Simulation summary

According to harmonic transition-state theory on rev-vdW-DF2, hydrogen transfer to the surface (HN(CH3)2* → N(CH3)2* + H*) on tetragonal MoSi2(112) with Si termination and an initial Si adatom density of 14.5 nm⁻² (1.24 nm² surface supercell) (remark: this method missed its lab check on clean surfaces' barriers; the layer is metastable) has a base-10 logarithm of the per-site reverse rate constant in s⁻¹ at 300 °C and unit coverages of 1.0 and a log10 of the reaction probability per incident gas molecule at 300 °C of 0.0. According to harmonic transition-state theory on RPBE//rev-vdW-DF2, the reaction Si2H6* + F* → SiH3SiH2* + HF* on Mo(110) precovered with 7.1 F per nm² (1.12 nm² cell) (remark: the layer rearranges into a higher form than its reference, and a lower one may exist; an adsorbed state may be short-lived; an adsorbate has partly split) has a base-10 logarithm of the per-site reverse rate constant in s⁻¹ at 300 °C and unit coverages of 0.3. At the harmonic transition-state theory on optB88-vdW//rev-vdW-DF2 level, the reaction Al(acac)(CH3)2* → Al(CH3)2* + acac* on Al-terminated θ-CuAl2(001) (acac: acetylacetonate) (remark: the same calculation in rev-vdW-DF2 missed its lab check on barriers; the surface itself rearranges) shows a base-10 logarithm of the per-site reverse rate constant in s⁻¹ at 300 °C and unit coverages of 9.7. According to harmonic transition-state theory on r2SCAN+rVV10//rev-vdW-DF2, the loss of one Cl atom from adsorbed Al(CH3)3Cl to the Rh(111) surface, leaving Al(CH3)3* and Cl* (remark: the same calculation in rev-vdW-DF2 missed its lab check on barriers; an earlier saddle may be higher; the saddle is mainly another motion than the bond's breaking; the slab's lower magnetic state isn't used; further bonds break past the saddle) has a base-10 logarithm of the per-site reverse rate constant in s⁻¹ at 300 °C and unit coverages of -2.7. At the harmonic transition-state theory on optB88-vdW//rev-vdW-DF2 level, the reaction CH2* → CH* + H* on Ir(111) precovered with 5.8 I per nm² (1.03 nm² cell) (remark: the same calculation in rev-vdW-DF2 missed its lab check on clean surfaces' barriers; the saddle is mainly another motion than the bond's breaking) shows a base-10 logarithm of the per-site reverse rate constant in s⁻¹ at 300 °C and unit coverages of 5.9. At the harmonic transition-state theory on r2SCAN+rVV10//rev-vdW-DF2 level, the reaction hfac* + HI* → Hhfac* + I* on Ru(0001) (Hhfac: hexafluoroacetylacetone (enol), hfac: hexafluoroacetylacetonate) (remark: the same calculation in rev-vdW-DF2 missed its lab check on barriers) shows a base-10 logarithm of the per-site reverse rate constant in s⁻¹ at 300 °C and unit coverages of -2.9. At the harmonic transition-state theory on r2SCAN+rVV10//rev-vdW-DF2 level, the reaction N2H4* + F* → NH2NH* + HF* on Mo/N-terminated β-Mo2N(001) (remark: the same calculation in rev-vdW-DF2 missed its lab check on barriers) shows a base-10 logarithm of the per-site reverse rate constant in s⁻¹ at 300 °C and unit coverages of 10.0. At the harmonic transition-state theory on r2SCAN+rVV10//rev-vdW-DF2 level, I transfer from adsorbed SiCl2I2 to the Si/Ti-terminated C54-TiSi2(131) surface (unit cell with a < b < c) to give SiCl2I* and I* (remark: the same calculation in rev-vdW-DF2 missed its lab check on barriers; it probably has a faster way to split) shows a base-10 logarithm of the per-site reverse rate constant in s⁻¹ at 300 °C and unit coverages of 0.1 and a log10 of the reaction probability per incident gas molecule at 300 °C of 0.0. At the harmonic transition-state theory on optB88-vdW//rev-vdW-DF2 level, the reaction Ti(C2H4)Br3* → TiBr3* + C2H4* on Al-terminated Al3Ti(110) (remark: the same calculation in rev-vdW-DF2 missed its lab check on barriers; the program warned about an electronic state) shows a base-10 logarithm of the per-site reverse rate constant in s⁻¹ at 300 °C and unit coverages of 11.7. At the harmonic transition-state theory on RPBE//rev-vdW-DF2 level, Al–Me-amd bond scission in Al(Me-amd)I2* to AlI2* + Me-amd* on the Al/Co-terminated CoAl(110) slab (Me-amd: N,N'-dimethylacetamidinate) (remark: a bond is so stretched that an adsorbate may be little more than its pieces; close to its periodic image, so may depend on the cell's size; only an estimate, as no saddle converged; further bonds break past the saddle) shows a base-10 logarithm of the per-site reverse rate constant in s⁻¹ at 300 °C and unit coverages of -9.2. At the harmonic transition-state theory on RPBE//rev-vdW-DF2 level, the reaction CH3CHCH2* + O* → CH2CHCH2* + OH* on Cu(111) shows a base-10 logarithm of the per-site reverse rate constant in s⁻¹ at 300 °C and unit coverages of 9.3.